crystal  space group  functional  remark  result
MnPd2PtO6  Cmmm, orthorhombic  OFR2  -  density of states within about 0.2 eV of the Fermi energy 0.366 states/eV per atom; spin polarization near E_F -35.09 %; maximum spin magnetic moment on a single atom 3.809 μ_B
In2PAs  Pmc2_1, orthorhombic  r2SCAN meta-GGA  -  average volume per atom 27 Å3/atom
SbAsO4  I4_1/a, tetragonal  HSE06 hybrid DFT  -  ρ_calc 5.968 g/cm³; mean nearest-neighbour (NN) spacing 1.808 Å; a-axis lattice constant 5.025 Å; lattice constant c 11.49 Å; mean Sb–neighbor distance (8 nearest neighbors) 2.411 Å
Mg2Ni3PdAl2  I4mm, tetragonal  LAK  doubtful: it includes the strain energy of another functional's geometry  formation enthalpy -0.4 eV per atom